Simulation summary

| compound | system | functional | remark | result |
|---|---|---|---|---|
| HF-induced splitting of In(OH)2(H2O)-PH2 (InP model cluster) at its In–P bond under aqueous conditions | 4 additional explicit water molecules, 1 M etchant, alternative to the lowest pathway found, incoming group binds to the metal first | ωB97M-V/C-PCM//B3LYP-D4 | this method missed its lab check; the metal has fewer neighbors than in many solids, so may react far more easily than its film; the metal may hold too few waters; ωB97M-V's barriers on metals are below measured ones | effective activation Gibbs energy at 25 °C (maximum rise above the lowest preceding minimum, reactants included) 101.0 kJ/mol |
| aqueous In-O scission with OH⁻ as the etching species (In(OH)2(H2O)-OIn(OH)2(H2O) cluster for In2O3) | 3 extra explicit H2O, [etchant] = 1 M, hydrolysis pathway | PBE0-D3(BJ)/SMD//B3LYP-D4 | this method missed its lab check; the metal has fewer neighbors than in many solids, so may react far more easily than its film; the metal may hold too few waters; ωB97M-V's barriers on metals are below measured ones; forms with a further bridge, which can be much lower, were left out | effective activation Gibbs energy at 25 °C (maximum rise above the lowest preceding minimum, reactants included) 18.9 kJ/mol; decadic logarithm of the Eyring–Polanyi rate per bond in s⁻¹ at 25 °C with etchant at 1 mol dm⁻³ 9.5 |
| Nb–N bond cleavage in NbO(OH)2-NHNbO(OH)2 (a cluster model of an oxidized niobium nitride surface) by H3PO4 in aqueous solution | 3 additional explicit H₂O, etchant at 1 mol L⁻¹, path starting with binding of the new group at the metal center | LC-ωPBE-D3(BJ)/SMD//B3LYP-D4 | this method missed its lab check; the metal has fewer neighbors than in many solids, so may react far more easily than its film; the metal may hold too few waters; ωB97M-V's barriers on metals are below measured ones; forms with a further bridge, which can be much lower, were left out | effective activation Gibbs energy at 25 °C (maximum rise above the lowest preceding minimum, reactants included) 36.1 kJ/mol; decadic logarithm of the Eyring–Polanyi rate per bond in s⁻¹ at 25 °C with etchant at 1 mol dm⁻³ 6.5 |
| HF-induced splitting of Ge(SiH3)(OH)2-SiH3 (SiGe model cluster) at its Ge–Si bond under aqueous conditions | 6 additional explicit water molecules, 1 M etchant, direct pathway without an adduct, not the lowest path found | LC-ωPBE-D3(BJ)/SMD//B3LYP-D4 | this method missed its lab check; ωB97M-V's barriers for Ge and SiGe are far above those from measured etch rates | effective activation Gibbs energy at 25 °C (maximum rise above the lowest preceding minimum, reactants included) 164.8 kJ/mol |